Simulation summary

crystal  space group  system  theory  remark  result
CoSi2  -  {100}-microfaceted close-packed step (A step) on the (111) surface, C1 (fluorite) structure, non-reconstructed stepped (223) surface, whole Si-Co-Si sandwich outermost, stoichiometric one-layer steps between 15.2 Å terraces, energetically second most favourable edge in PBEsol halfway between the chemical potential limits, edge coordination down to 5 at Si  RPBE on rescaled PBEsol geometries  such dipoles came out smaller than the few measured ones  dipole moment per step-edge period μ_step (positive for a work function decrease) 0.306 D
H-terminated Ge(001)-(2×1)  -  reaction BH3(g) + H* → BH2* + H2(g) (exchange with a surface group; the two bonds swap partners) at a surface Ge atom, 2.56 nm² surface cell  RPBE//r2SCAN+rVV10  not checked against measurements  net reaction energy including product desorption, from separated reactants to separated products 0.02 eV
AlN  -  beryllium on the aluminum site, direction-averaged, defect charge -1, carrier-phonon scattering not included  PBEsol (partly with r2SCAN force constants) + T-matrix and Boltzmann transport  the same calculation in r2SCAN missed its lab check on dopants that give free carriers; the defect's scattering is probably a little low  phononic thermal conductivity at room temperature with 1 × 10¹⁷ defects per cubic centimeter 313 W m-1 K-1; κL at room temperature with 1 × 10¹⁸ defects/cm³ 311 W m-1 K-1; lattice thermal conductivity (LTC) with 1 × 10^19 defects/cm^3 at room temperature 301 W m-1 K-1; lattice thermal conductivity at room temperature for a defect concentration of 1 × 10²⁰ cm⁻³ 239 W m-1 K-1; lattice part of the thermal conductivity at room temperature with 1 × 10²¹ defects per cm³ 118 W m-1 K-1
SiMe3(NMe2) adsorbed on W(110), with half a layer of O in threefold hollows (2×1)  -  undissociated, 0.88 molecules/nm²  r2SCAN+rVV10  -  distortion energy of the surface on adsorption 0.02 eV; E_def(adsorbate) 0.08 eV; interaction energy (E_int) of the distorted fragments, adsorbate and surface -0.94 eV; nonlocal dispersion component of E_ads -0.59 eV
rhombohedral GeTe  -  zirconium on the germanium site  r2SCAN+rVV10 with HSE06 band edges  a further charge may be stable; this method missed its lab check  maximum stable charge state, q_max 2 e; lowest thermodynamically stable charge state 0.00 e
Ru(0001) with a quarter monolayer of atomic oxygen adsorbed at hcp hollows in a (2×2) arrangement  -  O atom (in ClMoO2; bonded to Mo) of the adsorbed product of the step MoO2Cl2 → MoO2Cl* + Cl*, surface coverage 0.99 nm⁻²  r2SCAN ΔSCF on r2SCAN+rVV10 geometries  its lab check passed, but had no case like this; the product may have lower forms  O 1s binding energy (referenced to the Fermi level, calibrated to one measured line) 529.65 eV
Zn(C2H5)* + MoO2Br2* → Zn(C2H5)Br* + MoO2Br* on Mo(110)  -  -  harmonic transition-state theory on rev-vdW-DF2  this method missed its lab check on barriers; only an estimate, as no saddle converged; a reactant or product has no intact minimum  log10 of the forward rate coefficient in s⁻¹ per surface site at 200 °C, for unit coverages of the reactants -1.3; log10 of the forward rate coefficient in s⁻¹ per surface site at 300 °C, for unit coverages of the reactants 1.0; log10 of the forward rate coefficient in s⁻¹ per surface site at 400 °C, for unit coverages of the reactants 2.7
zinc-blende GaP  F-43m  Cl migration by the interstitial mechanism, path: the lowest for long-range travel, charge +1  DFT-HSE06  not checked against measurements  migration barrier Em 1.28 eV
gaseous Os(OH)4  -  name: tetrahydroxoosmium  r2SCAN-D4//ωB97X-D3(BJ)  not checked against measurements; a ground state's spin is unsure  ionisation energy (vertical) 8.61 eV; IP_ad 8.01 eV; vertical first electron affinity 1.64 eV; EA (adiabatic) 2.15 eV
amorphous ternary oxide containing indium and gallium in a mole ratio of 1 to 2  -  O atom (bonded to 2 In and 2 Ga; 3.32 Å from the defect) at an O vacancy (charge +2; the missing O was bonded to 1 In and 2 Ga; nearest metals Ga at 2.1 Å, In at 2.1 Å, Ga at 2.2 Å, Ga at 2.6 Å and Ga at 3.4 Å)  HSE06 on r2SCAN geometries  such values missed their lab check; a learned potential made the glass; includes a lasting rearrangement of the glass  ¹⁷O quadrupolar coupling constant C_Q -3.66 MHz
bare (001) face of TiSi2 in the C54 structure (Strukturbericht notation)  -  tricarbonyl(trimethylenemethane)ruthenium adsorbed on a full inhibitor layer of aniline (bound by aniline → C6H6N* + H*; 4.5 per nm²), 1.57 nm² supercell  r2SCAN+rVV10  not checked against measurements; the slab has a lower form  molecular ΔE_ads (negative for binding) -0.42 eV
gas-phase reaction CoCp(chd) → CoCp + chd  -  chd: 1,3-cyclohexadiene  ωB97M-V//PBE0-D3(BJ)  not checked against measurements; unsure, as CCSD(T) disagrees  reaction enthalpy for bond cleavage at 298 K 217.3 kJ/mol; ΔG_rxn at 298 K and 1 bar 160 kJ/mol; ΔG_rxn at 500 K and 1 bar 120 kJ/mol; ΔG_rxn at 700 K and 1 bar 80 kJ/mol
amorphous phase of In-Ga-Zn-O with 1:1:2 cation stoichiometry  -  O atom (bonded to 1 Ga and 2 Zn; 3.40 Å from the defect) at an O vacancy (charge +2; the missing O was bonded to 2 In and 2 Zn; nearest metals Zn at 2.0 Å, In at 2.4 Å, In at 2.4 Å, Zn at 3.0 Å and Ga at 3.4 Å)  DFT-r2SCAN  such values missed their lab check; a learned potential made the glass; includes a lasting rearrangement of the glass  ¹⁷O quadrupolar coupling constant C_Q -4.17 MHz; EFG asymmetry parameter η 0.60
alpha-Al2O3  -  gold interstitial defect, total magnetic moment 0 μB for q = +1 and 1 μB for q = 0, metastable configuration at q = +1  DFT-HSE06  one charge is never the lowest (negative U)  mass-weighted displacement ΔQ between charge states +1 and 0 3.41 amu^½ Å; maximum displacement of any atom between the q = +1 and q = 0 geometries 0.21 angstrom
F-43m SiGe with [Pb_Ge] = 1.5×10²¹ cm⁻³ (6.25% of Ge sites)  -  neutral dopants arranged periodically in an ordered alloy, fixed undoped r2SCAN cell, without spin-orbit interaction  DFT-r2SCAN  the same calculation in HSE06 missed its lab check; other states lie between the host-like edges  theoretical energy gap change due to doping, between the band edges of host character -0.090 eV
gaseous Pt(CO)2(PH3)  -  name: dicarbonyl(phosphine)platinum  ωB97M-V without VV10//ωB97X-D3(BJ)  not checked against measurements  static electronic polarizability (αxx + αyy + αzz)/3 14.4 Å3